DFT results

1. α-cristobalite SiO₂(101) with a single-silanol density of 4.9 nm⁻², band of the Si-O stretch of OH bonded to Hf and Si (one mode per cell) at the reacting site after the step Hf-O-H* + SiH(NMe2)3 → Hf-O-SiH(NMe2)2* + HNMe2 (earlier: HfCl4 binds at O-H and loses Cl as HCl, then H2O replaces the grafted group's Cl with OH, releasing HCl (three times)), lateral cell size 1.6 nm²: rev-vdW-DF2 (remark: not checked against measurements; the product may have lower forms) infrared intensity per cell for polarization perpendicular to the surface 38 km/mol
2. otherwise H-terminated Si(001)-2×1, band of the antisymmetric deformation of CH3 bonded to Ge (2 modes per cell) at the reacting site after the step SiH3CH3(g) → SiH3* + CH3* (at the two atoms of one dimer (bare Ge and bare Ge)), lateral cell size 2.4 nm²: DFT-PBEsol (remark: not checked against measurements; the product may have lower forms) infrared intensity per cell for polarization perpendicular to the surface 0.9 km/mol
3. amorphous InGaZnO4 with 6.9 OH per nm², band of the O-H stretch of hydrogen-bonded OH bonded to two Zn (one mode per cell) at the reacting site after the step O-H* + AlMe3 → O-AlMe2* + CH4, 1.2 nm² cell: DFT-PBEsol (remark: not checked against measurements; one small patch, and a learned potential made the glass; the product may have lower forms; rough, from few k-points) in-plane IR intensity per cell (x + y) 480 km/mol
4. clean Cu(111), band of the bend of CH bonded to two C and Cu (mixed with the bend of CH bonded to two C and Ru; the 6th highest in wavenumber of 8 such; one mode per cell) at the reacting site after the step RuCp2 → Ru(C5H5)* + C5H5*, lateral cell size 0.9 nm²: DFT-PBEsol (remark: not checked against measurements; the product may have lower forms) infrared intensity per cell for polarization perpendicular to the surface 0.1 km/mol
5. (2×1)-O on Mo(110), 0.5 ML, threefold hollow adsorption, band of the O-H stretch of OH bonded to three Mo (one mode per cell) at the reacting site after the step H2O → OH* + H* (H2O dissociates at a bond to H), lateral cell size 1.1 nm²: r²SCAN+rVV10 (remark: not checked against measurements; the product may have lower forms) infrared intensity per cell for polarization perpendicular to the surface 42 km/mol
6. (0001)-oriented α-Al₂O₃ with a hydroxylated surface (15.3 bridging OH sites/nm²), band of the Al-O stretch of OH bonded to two Al (mixed with the bend of OH bonded to two Al; 3 modes per cell) at the reacting site after the step O-H* + O-MoF5* → (O)2MoF4* + HF (earlier: MoF6 binds at O-H and loses F as HF), lateral cell size 1.4 nm²: DFT-PBEsol (remark: not checked against measurements; the product may have lower forms; less sure, as it couples to atoms that were held) infrared intensity per cell for polarization perpendicular to the surface 14 km/mol
7. bare β-Si3N4(0001), band of the symmetric C-H stretch of CH3 bonded to Si (one mode per cell) at the reacting site after the step SiMe3(NMe2) → SiMe3* + NMe2*, 1.5 nm² cell: DFT-PBEsol (remark: not checked against measurements; the product may have lower forms; rough, from few k-points) in-plane IR intensity per cell (x + y) 0.4 km/mol